Simulation summary

| formula | case | theory | remark | transition-state destabilization relative to the clean surface, both energies referenced to the gas (positive = less stable) [eV] |
|---|---|---|---|---|
| the reaction IrF6* + Si* → IrF5* + SiF* on Ir(211) precovered with 3.7 Si per nm² | 1.09 nm² cell | optB88-vdW//rev-vdW-DF2 | the same calculation in rev-vdW-DF2 missed its lab check on clean surfaces' barriers; only an estimate, as no saddle converged; the clean surface's value is doubtful; it binds differently on the clean surface | 0.12 |